{"formula": "Gd1 Ru2", "sg": "P63/mmc, no. 194", "xc": "r2SCAN", "volumetric mass density [g/cm³]": 11.11, "formation energy ΔE_cp relative to the most competing phases [meV atom⁻¹]": -113, "cohesive energy [eV per atom]": 5.79, "density of states at the Fermi level [per eV per atom]": 0.97}
{"formula": "Br2 Cd1", "sg": "R-3m, no. 166", "expt.": "Br2 Cd1 (hexagonal): density 5.19 g/cm³ (298 K)", "xc": "r2SCAN+rVV10", "volumetric mass density [g/cm³]": 5.24, "formation energy ΔE_cp relative to the most competing phases [meV atom⁻¹]": -110, "cohesive energy [eV per atom]": 2.48}
{"formula": "double perovskite Sr2YSbO6", "xc": "r2SCAN", "volumetric mass density [g/cm³]": 5.69, "formation energy ΔE_cp relative to the most competing phases [meV atom⁻¹]": -72, "cohesive energy [eV per atom]": 5.67}
{"formula": "Cr1 O9 S1 U1", "sg": "P21/c, no. 14", "xc": "r2SCAN+rVV10", "volumetric mass density [g/cm³]": 4.06, "formation energy ΔE_cp relative to the most competing phases [meV atom⁻¹]": 69, "cohesive energy [eV per atom]": 5.29}
{"formula": "K1 O8 Sr5 Ta1", "sg": "Immm, no. 71", "xc": "r2SCAN", "volumetric mass density [g/cm³]": 5.12, "formation energy ΔE_cp relative to the most competing phases [meV atom⁻¹]": 135, "cohesive energy [eV per atom]": 5.55}
{"formula": "As1 Cl1 K1 La1", "sg": "P4/mmm, no. 123", "xc": "r2SCAN+rVV10", "volumetric mass density [g/cm³]": 4.05, "formation energy ΔE_cp relative to the most competing phases [meV atom⁻¹]": 201, "cohesive energy [eV per atom]": 4.24}
{"formula": "Gd3 Ir1 Pd2 Sc3", "sg": "P-62m, no. 189", "xc": "PBE", "volumetric mass density [g/cm³]": 8.07, "formation energy ΔE_cp relative to the most competing phases [meV atom⁻¹]": 13, "cohesive energy [eV per atom]": 4.91, "density of states at the Fermi level [per eV per atom]": 1.21}
{"formula": "Mg1 O2 Zn1", "sg": "C2/m, no. 12", "xc": "r2SCAN", "volumetric mass density [g/cm³]": 5.32, "formation energy ΔE_cp relative to the most competing phases [meV atom⁻¹]": 47, "cohesive energy [eV per atom]": 4.47}